A Mo-for-Hf substitution (MoHf) in m-hafnium dioxide (spin-polarized, total moment 1 μB at charge state +1 and 2 μB at charge state 0) was studied in DD-r2SCAN, where its generalized coordinate change ΔQ, charge states +1/0 equals 1.87 amu^½ Å and its max. atomic displacement, +1/0 equals 0.11 Å.